## Ag2CuSn (Pmn21), (100) surface, 9.2 Å film
DFT (PBEsol) results
average DOS within approximately ±0.2 eV of the Fermi level: 0.249 states/eV per atom

## hexagonal TaV2Nb3N6 (P-62m), (10-10) surface plane, 13.0 Å thin film
DFT (PBE) results
electron work function: 4.08 eV

## fluorite-type CoSi2, (110) surface plane, 9.5 Å thin film
DFT (PBEsol) results
remark: doubtful: it includes the strain energy of another functional's geometry
surface formation energy: 1.99 J/m²

## rock-salt LuBi, (001) surface plane, 9.2 Å thin film
DFT-LDA results
average DOS within approximately ±0.2 eV of the Fermi level: 0.162 states/eV per atom

## SnSiO4 (P-421m), neutral Sn vacancy, 24-atom cell, from the pure elements
SevenNet-l3i5 (machine-learned potential) results
ΔEf: 9.56 eV

## beta-WB (Cmcm), (001) surface, 6.2 Å film
DFT (r2SCAN) results
average DOS within approximately ±0.2 eV of the Fermi level: 0.558 states/eV per atom

## monoclinic AlGa2B3N6 (Cm), (010) surface plane, 12.9 Å thin film
SCAN results
remark: doubtful: the cells may differ in a second way, such as a distortion that only some of them made, so their differences needn't come from the stated change
conduction band minimum below the vacuum level: 2.96 eV

## monoclinic ordered Si0.5Ge2.5N4 (Pm), sulfur dopant on a nitrogen site (S_N) (site 1 of 8), site fraction 1/16
DFT (r2SCAN) results
remark: doubtful
substitutional energy: 3.78 eV

## hexagonal ordered Hg0.5Cd0.5S (P63mc), (10-10) surface plane, 3.6 Å thin film
HSE06@PBE results
valence band maximum below the vacuum level: 6.12 eV

## Au, (111) slab, ca. 12 Å thick, outermost gold exchanged for copper
DFT (PBE) results
mean nearest-neighbor separation: 2.708 angstrom
thickness t measured between outermost atomic centres: 8.842 angstrom
minimum distance d_min from a substitution site to any atom in the rest of the slab: 2.651 angstrom

## trigonal CSi3 (P3m1), (11-20) surface plane, 8.4 Å thin film
DFT (PBE) results
valence band maximum below the vacuum level: 4.52 eV

## monoclinic InGaAlN3 (P21), (001) surface plane, 9.8 Å thin film
PBEsol+D3(BJ) results
conduction band minimum below the vacuum level: 4.49 eV

## hexagonal ordered Ta0.5Nb0.5C (P-6m2)
DFT (PBE) results
average DOS within approximately ±0.4 eV of the Fermi level: 0.372 states/eV per atom

## m-ZrO2, neutral oxygen vacancy (V_O) (4-fold site), 24 atoms/cell
DFT (PBE) results
average outward relaxation of the first-neighbor shell around the defect: 0.004 angstrom
largest displacement magnitude among host-lattice atoms: 0.073 angstrom

## hexagonal BaFe2Al9 (P6/mmm)
DFT-LDA results
average DOS within approximately ±0.4 eV of the Fermi level: 0.594 states/eV per atom

## tetragonal CoPtNi (I4mm), (110) surface plane, 5.6 Å thin film
DFT (r2SCAN) results
remark: doubtful: it includes the strain energy of another functional's geometry
surface formation energy: 2.25 J/m²

## tetragonal Cu2TlSe2 (I4/mmm), (101) surface plane, 11.0 Å thin film
DFT (PBE) results
average DOS within approximately ±0.2 eV of the Fermi level: 0.442 states/eV per atom

## tetragonal TiRuO4 (P-421m), neutral oxygen vacancy (V_O) (next to 2 Ru and 1 Ti), 24-atom supercell, referenced to the pure elements
DFT (PBE) results
ΔEf: 3.56 eV

## tetragonal MgHg2Te3 (I-4m2), (100) surface plane, 9.2 Å thin film
PBE+D3 results
calculated Eg: 1.31 eV

## cubic Li3NbS4 (P-43m), copper dopant on a lithium site (Cu_Li), site fraction 1/12
DFT (PBEsol) results
substitutional energy: 1.38 eV

## monoclinic In2Al2N3As (Cm), (010) surface plane, 3.5 Å thin film
DFT (PBEsol) results
surface formation energy: 0.62 J/m²

## ZrTe2, sheet
DFT-LDA results
average DOS within approximately ±0.4 eV of the Fermi level: 0.320 states/eV per atom

## monoclinic In3Al2AsP4 (Cm)
DFT (PBE) results
D_calc: 4.034 g/cm3
mean nearest-neighbor separation: 2.462 angstrom
a-axis lattice constant: 21.36 angstrom
b-axis lattice constant: 4.113 angstrom
c: 5.813 angstrom
∠(a, c) of the conventional cell: 105.7 deg

## orthorhombic ordered Ge0.5Si0.5O2 (Cmmm), (010) surface plane, 9.3 Å thin film
HSEsol results
conduction band minimum below the vacuum level: 5.38 eV

## Zr2SiGeO8 (I-4)
DFT (PBEsol) results
V/N: 10.1 Å³/atom

## NaCl-type CsI, (001) surface plane, 15.6 Å thin film
LDA (VWN) results
remark: doubtful: it includes the strain energy of another functional's geometry
surface formation energy: 0.11 J/m²

## orthorhombic LaNiZnSi (Cmmm), (100) surface plane, 6.2 Å thin film
DFT (r2SCAN) results
electron work function: 3.75 eV

## Ga2S3 (R-3c), (11-20) surface, 6.2 Å film
HSE06@PBE results
valence band maximum below the vacuum level: 6.87 eV

## CoCu (P-6m2), (11-20) surface, 7.4 Å film
DFT (PBEsol) results
electron work function: 4.51 eV

## monoclinic Ni2BiAsP2 (P21)
DFT (PBEsol) results
enthalpy of formation: -0.23 eV/atom

## orthorhombic BaSrBi (Imm2)
DFT (PBEsol) results
lowest optical-branch frequency at the BZ center (negative for an imaginary mode): 39.63 cm⁻¹

## RuNiSi2 (P21)
DFT (r2SCAN) results
separation of the closest pair of atoms: 2.347 angstrom